crystal	space group	system	method	result
Ba(AsF3)(AsF6)2	P212121	-	r2SCAN meta-GGA	electron DOS mass mde 3.7 m0; effective conduction band density of states (300 K) 1.7e+20 cm⁻³; E_CB2 − E_CB1 0.00 eV; effective mass of holes 12 m0; hole DOS mass mdh 11 m0; Nv at 300 K 8.8e+20 cm⁻³
AgCaF₄	I4₁/a, No. 88	-	r2SCAN meta-GGA	shear modulus 25.3 GPa; Young's modulus 67.4 GPa; Poisson's ratio 0.33; crystal density 4.57 g/cm^3; K 53.5 GPa; universal anisotropy index A^U 1.6
HfNi4Zn8	I4/mmm	-	r2SCAN meta-GGA	D(EF) with spin-orbit interaction 0.48 per eV per atom; cohesive energy Ec including the spin-orbit interaction 3.02 eV atom⁻¹
F₆K₂Te	P31c, No. 159	-	HSE06 hybrid DFT	calculated band gap Eg 6.0 eV
Ba₂LiO₆Pu	Fm3̄m, No. 225	-	r2SCAN meta-GGA	cell volume per atom 15 Å^3/atom
Eu₂H₁₀Mg₃	C2/m, No. 12	151Eu Mössbauer spectroscopy	r2SCAN meta-GGA	average isomer shift relative to EuF₃ -12.9 mm/s
C₂₀H₁₈F₄N₂NiO₆	P1̄, No. 2	-	r2SCAN+rVV10	Nv at 300 K 6.3e+20 cm⁻³; separation of the two highest valence bands in the VBM spin channel 0.15 eV; energy distance to the opposite-spin VBM 0.25 eV
Ga₃NbRu₄	Pmmm, No. 47	-	r2SCAN meta-GGA	E_f -0.4 eV atom⁻¹
Mg₂NNa₂O₉P₃	P2₁3, No. 198	-	HSE06 hybrid DFT	calculated direct gap Eg^dir 7.08 eV; calculated energy gap including spin-orbit interaction 7.08 eV
Ag3OF2	Pnma	-	r2SCAN meta-GGA	E_f -0.8 eV atom⁻¹
C₆H₄CuN₄O₂	P2₁/c, No. 14	-	r2SCAN+rVV10	electric field gradient (EFG) Vzz at copper nuclei -12.2 ×10²¹ V/m²; quadrupole asymmetry parameter for copper 0.52; magnitude of CQ(Cu) 65.1 MHz; highest ν_NQR(Cu) 34.0 MHz
ZrMnNi4	F-43m	-	r2SCAN meta-GGA	ε2^inter(0.5 eV) 59; ε2^inter(0.75 eV) 59; ε2^inter(1 eV) 58; ε2^inter(1.25 eV) 51; ε2^inter(1.5 eV) 49; ε2^inter(2 eV) 21
DyO₈Rb₃Ta₂	P3̄m1, No. 164	-	r2SCAN meta-GGA	electron DOS mass mde 0.50 m0; effective conduction band density of states (300 K) 8.8e+18 cm⁻³; E_CB2 − E_CB1 0.20 eV; effective mass of holes 4.6 m0; hole DOS mass mdh 9.6 m0; Nv at 300 K 7.5e+20 cm⁻³
Sr2PtAg3	Cm	-	r2SCAN meta-GGA	avg. Bader charge (Sr) 1.39 e; avg. Bader charge (Pt) -1.24 e; avg. Bader charge (Ag) -0.51 e
GaInScZr	P4mm, No. 99	-	r2SCAN meta-GGA	number of 3d electrons per scandium atom in filled states 1.9; scandium 3d band centre (filled states only, Fermi level at zero) -1.52 eV; number of 4d electrons per zirconium atom in filled states 3.1; zirconium 4d band centre (filled states only, Fermi level at zero) -1.70 eV; number of 5s electrons per indium atom in filled states 1.1; indium 5s band centre (filled states only, Fermi level at zero) -6.04 eV
Mg11Mn2O13	Immm	-	r2SCAN+U shifted to the HSE06 gap	direct absorption edge (α = 1 μm⁻¹) 5.22 eV; calculated absorption onset energy minus bandgap 1.09 eV; direct absorption edge (α = 10 μm⁻¹) 6.49 eV; direct absorption coefficient at 589 nm 0.00 per μm; ideal solar conversion efficiency of a 0.5 micron thick PV cell without phonon-assisted absorption 0.0 %
GeRhY	Pnma, No. 62	-	r2SCAN meta-GGA	real part of the relative permittivity at 633 nm 6.8; ε″(633 nm) 14
CrO₁₂W₃	P1, No. 1	-	r2SCAN + spin-orbit coupling	spin splitting ΔEVB 0.00 meV; energy separation of the spin-split conduction bands 49 meV
As₂LaRh₂	I4/mmm, No. 139	-	r2SCAN meta-GGA	La 5d contribution to N(EF) in states per eV per La atom 1.00; La 4f contribution to N(EF) in states per eV per La atom 0.17; Rh 4d contribution to N(EF) in states per eV per Rh atom 1.05; As 4s contribution to N(EF) in states per eV per As atom 0.047; As 4p contribution to N(EF) in states per eV per As atom 0.47
CaIrO₆Sr	P3̄1c, No. 163	-	r2SCAN meta-GGA	calculated energy gap including spin-orbit interaction 0.00 eV
Nd3Si2O8Cl	C2/c	-	r2SCAN meta-GGA	electron effective mass along [010] 0.56 m0; electron eff. mass (8° off the (100) normal) 1.5 m0; me* at 8° from c 2.9 m0
CsNaSiH6	P312	-	r2SCAN meta-GGA	E_f -0.2 eV atom⁻¹
CdC₄O₄·2H₂O	P2₁/c, No. 14	-	r2SCAN+rVV10	mean Bader basin volume V_Bader of Cd 14.9 Å3; mean Bader basin volume V_Bader of H 1.5 Å3; mean Bader basin volume V_Bader of C 7.1 Å3; mean Bader basin volume V_Bader of O 16.2 Å3
TiRhPt	P63/mmc	-	r2SCAN meta-GGA	avg. Bader charge (Ti) 1.58 e; avg. Bader charge (Rh) -0.70 e; avg. Bader charge (Pt) -0.89 e
C₁₄H₁₀BrN₃O₃S	P1̄, No. 2	-	r2SCAN+rVV10 shifted to the HSE06 gap	long-wavelength refractive index 1.88; ε_inf 3.55; index of refraction at 589 nm 1.97; optical anisotropy Δn in the long-wavelength limit 0.446; optical birefringence at 589 nm 0.529; direct absorption edge (α = 1 μm⁻¹) 2.73 eV
C4H6O2N2	P21/c	-	r2SCAN+rVV10	electron DOS mass mde 4.3 m0; effective conduction band density of states (300 K) 2.3e+20 cm⁻³; E_CB2 − E_CB1 0.00 eV; effective mass of holes 1.7 m0; hole DOS mass mdh 3.0 m0; Nv at 300 K 1.3e+20 cm⁻³
AsNaO₅Pu	C2/c, No. 15	-	r2SCAN meta-GGA	net spin moment 0.5 μ_B/atom
La₆P₂SnTe₃	C2/m, No. 12	-	r2SCAN+rVV10	E_f -1.7 eV atom⁻¹
AlH₆O₆P₃	C2/c, No. 15	-	r2SCAN meta-GGA	r2SCAN band gap before spin-orbit correction 6.29 eV
Ba2Au6ZnGa	R-3m	-	r2SCAN meta-GGA	unscreened Drude plasma energy 3.99 eV; lowest principal unscreened plasma frequency 3.40 eV; lowest plasmon frequency 9.18 eV; −ε1/ε2 at 633 nm 0.42; percentage of solar radiation absorbed by an opaque slab 39 %; T_vis of a 10 nm film 30 %
In₃Zn₃Zr₂	Pmmm, No. 47	-	r2SCAN meta-GGA	number of 4d electrons per zirconium atom in filled states 3.6; zirconium 4d band centre (filled states only, Fermi level at zero) -1.91 eV; number of 3d electrons per zinc atom in filled states 10; zinc 3d band centre (filled states only, Fermi level at zero) -7.43 eV; number of 5s electrons per indium atom in filled states 1.2; indium 5s band centre (filled states only, Fermi level at zero) -6.22 eV
At₂ClZr	Cmcm, No. 63	-	r2SCAN+rVV10	number of 4d electrons per zirconium atom in filled states 2.7; zirconium 4d band centre (filled states only, Fermi level at zero) -3.75 eV; number of 6p electrons per astatine atom in filled states 5.2; astatine 6p band centre (filled states only, Fermi level at zero) -3.65 eV; number of 3p electrons per chlorine atom in filled states 5.3; chlorine 3p band centre (filled states only, Fermi level at zero) -5.75 eV